Compound, Space group, System, Theory, Remark, Result
ilmenite ZnSnO3, -, "Re_Zn, 1/8 substitution", GGA-PBEsol, -, net magnetic moment of the simulation cell (spin only) 3 Bohr magnetons
MgY2HfO6, R3, "P_O (site 1 of 2), 1/24 substitution", r²SCAN, -, net magnetic moment of the simulation cell (spin only) 1 Bohr magnetons; largest atomic spin magnetic moment 0.411 Bohr magnetons
CsRbK2Cl4, P2/m, "neutral Cl_i, 32-site supercell", r2SCAN+rVV10, -, net magnetic moment of the simulation cell (spin only) 1 Bohr magnetons; largest atomic spin magnetic moment 0.482 Bohr magnetons
Rb2CuF5, P4/mmm, "Cl_F (5-fold site), 1/20 substitution", GGA-PBEsol, -, net magnetic moment of the simulation cell (spin only) 4 Bohr magnetons; largest atomic spin magnetic moment 1.002 Bohr magnetons
Ba2FeTaO6, P4/mmm, "S substituting for O (next to 2 Ta), 1 in 24", AM05, not the ground state; doubtful, net magnetic moment of the simulation cell (spin only) 16.87 Bohr magnetons
WMoSe3Te, P-6m2, "As_Se (site 2 of 3), 1/18 substitution", rVV10, doubtful, net magnetic moment of the simulation cell (spin only) 0.232 Bohr magnetons; largest atomic spin magnetic moment 0.037 Bohr magnetons
GaP, -, "Hf_Ga, 1/16 substitution", GGA-PBEsol, "doubtful: the moment doesn't fit the electron count, so bands are partly filled on this k-mesh", net magnetic moment of the simulation cell (spin only) 0.852 Bohr magnetons; largest atomic spin magnetic moment 0.244 Bohr magnetons
Sr2CuP2O8, C2/m, "neutral V_P, 26-site supercell", PBEsol+U, not the ground state, net magnetic moment of the simulation cell (spin only) 3 Bohr magnetons; largest atomic spin magnetic moment 0.894 Bohr magnetons
L12 CrPt3, -, "Hf_Pt, 1/24 substitution", MS1, doubtful, net magnetic moment of the simulation cell (spin only) 23.98 Bohr magnetons
alpha-CuInSe2, -, "Ni_Cu, doped with 10% nickel", r²SCAN, "doubtful: the moment doesn't fit the electron count, so bands are partly filled on this k-mesh", net magnetic moment of the simulation cell (spin only) 1.25 Bohr magnetons; largest atomic spin magnetic moment 0.937 Bohr magnetons
monoclinic ZrO2, P21/c, "Na substituting for Zr, 1 in 8", GGA-PBEsol, -, net magnetic moment of the simulation cell (spin only) 3 Bohr magnetons; largest atomic spin magnetic moment 0.687 Bohr magnetons
NiRh2O4, I41/amd, "As substituting for O, 1 in 16", r²SCAN, -, net magnetic moment of the simulation cell (spin only) 6.984 Bohr magnetons; largest atomic spin magnetic moment 1.586 Bohr magnetons
AlBN2, P-4m2, "neutral N vacancy (next to 4 Al), 32-atom cell", r²SCAN, -, net magnetic moment of the simulation cell (spin only) 0.999 Bohr magnetons; largest atomic spin magnetic moment 0.061 Bohr magnetons
Bi8Te3, C2/m, "Fe_Bi (site 4 of 4), 1/24 substitution", rVV10, -, net magnetic moment of the simulation cell (spin only) 3.057 Bohr magnetons; largest atomic spin magnetic moment 2.680 Bohr magnetons
ZnIn2VO6, P1, "N_O (site 3 of 6), 1/18 substitution", GGA-PBEsol, -, net magnetic moment of the simulation cell (spin only) 2 Bohr magnetons; largest atomic spin magnetic moment 0.716 Bohr magnetons
ZnMn3O7, R-3, "Ag_Zn, 1/4 substitution", GGA-PBEsol, not the ground state, net magnetic moment of the simulation cell (spin only) 35 Bohr magnetons; largest atomic spin magnetic moment 2.522 Bohr magnetons
Re2S3Te, P-1, "I_S (site 2 of 3), 1/18 substitution", SOGGA, -, net magnetic moment of the simulation cell (spin only) 0.998 Bohr magnetons; largest atomic spin magnetic moment 0.451 Bohr magnetons
MnIn2GeO6, R3, "Cu substituting for Mn, 1 in 4", r2SCAN+rVV10, "doubtful: the moment doesn't fit the electron count, so bands are partly filled on this k-mesh", net magnetic moment of the simulation cell (spin only) 15.22 Bohr magnetons; largest atomic spin magnetic moment 4.189 Bohr magnetons
BiSeI, P21/m, "Te_I, 1/8 substitution", mBEEF, doubtful, net magnetic moment of the simulation cell (spin only) 0.334 Bohr magnetons; largest atomic spin magnetic moment 0.125 Bohr magnetons
YAP (YAlO3), -, "Ti_Al, 1/8 substitution", r²SCAN, -, net magnetic moment of the simulation cell (spin only) 1 Bohr magnetons; largest atomic spin magnetic moment 0.692 Bohr magnetons
IOF3, P212121, "Sn_I, doped with 25% tin", TASK, -, net magnetic moment of the simulation cell (spin only) 1 Bohr magnetons; largest atomic spin magnetic moment 0.224 Bohr magnetons
Cs2SnCl2At2, I4/mmm, "Ga_Sn, 1/5 substitution", r²SCAN, doubtful, net magnetic moment of the simulation cell (spin only) 0.500 Bohr magnetons; largest atomic spin magnetic moment 0.144 Bohr magnetons
Ba2Ta2O7, C2/m, "neutral V_Ta, 33-site supercell", r²SCAN, -, net magnetic moment of the simulation cell (spin only) 1 Bohr magnetons; largest atomic spin magnetic moment 0.347 Bohr magnetons
PtS2O8, C2/m, "neutral Cu interstitial, 33-atom cell", rVV10, -, net magnetic moment of the simulation cell (spin only) 1 Bohr magnetons; largest atomic spin magnetic moment 0.497 Bohr magnetons